{"compound": "AuLaYZn(110) slab", "space_group": "No. 99", "system": "7.7 Å thick layer", "method": "hybrid DFT (HSE06)", "electron work function [eV]": 3.21}
{"compound": "BrOYb", "space_group": "No. 129", "system": "2D form, 2-layer", "method": "HSE06+D3(BJ)", "calculated band-gap energy [eV]": 0.00}
{"compound": "LaTaN2O", "space_group": "Pmc21", "system": "neutral O interstitial, 40-atom cell", "measured": "undoped LaTaN2O (perovskite): optical gap 2.0 eV (powder, 298 K, diffuse reflectance onset)", "method": "DFT (LDA)", "calculated largest energy gap near the Fermi level [eV]": 0.960, "calculated energy separation between the highest filled and lowest empty states [eV]": 0.960}
{"compound": "AgO4PZn", "space_group": "No. 82", "system": "phosphorus-site antimony, sublattice concentration 1/5", "method": "r2SCAN+rVV10", "substitution energy [eV]": 5.08}
{"compound": "AsO8VY2", "space_group": "No. 119", "method": "PET-OMat-S+D3(BJ) (machine-learned potential)", "Voigt–Reuss–Hill shear modulus [GPa]": 52.16, "Young's modulus E in the Hill approximation [GPa]": 138.2, "elastic constant C11 [GPa]": 235.4, "elastic constant C12 [GPa]": 45.68, "elastic constant C13 [GPa]": 86.41, "elastic constant C33 [GPa]": 300.2}
{"compound": "AgAl5Co4", "space_group": "No. 123", "system": "silver-site copper, sublattice concentration 1/4", "method": "DFT (PBEsol)", "remark": "doubtful", "total magnetic moment per cell [μ_B]": 0.984}
{"compound": "IrPTe(010) slab", "space_group": "No. 31", "system": "4.9 Å thick layer", "method": "sX-LDA", "calculated band-gap energy [eV]": 0.00}
{"compound": "Fe2Pt", "space_group": "Fd-3m", "system": "neutral Fe-on-Pt antisite, 24-atom cell, Pt-rich", "method": "DFT (r2SCAN)", "E_form [eV]": 1.42}
{"compound": "Cs2TiClBr5", "space_group": "I4mm", "system": "(100) surface, 7.5 Å film", "method": "DFT (PBEsol)", "valence band maximum below the vacuum level [eV]": 6.34}
{"compound": "Al2Ga2Mn3", "system": "(100)-oriented film, thickness ≈ 8 Å, indices referred to the ordered cell", "method": "vdW-DF-cx", "electron work function [eV]": 4.45}
{"compound": "stannite Cu2GeHgTe4", "space_group": "No. 121", "method": "WC", "mean atomic volume [A^3/atom]": 28.7}
{"compound": "weberite F7FeNa2Ni", "system": "nickel-site indium, sublattice concentration 1/4", "method": "hybrid DFT (HSE06)", "remark": "not the ground state", "calculated largest energy gap near the Fermi level [eV]": 3.114, "calculated energy separation between the highest filled and lowest empty states [eV]": 0.000, "total magnetic moment per cell [μ_B]": 25, "max. atomic spin moment m_s [μ_B]": 4.132}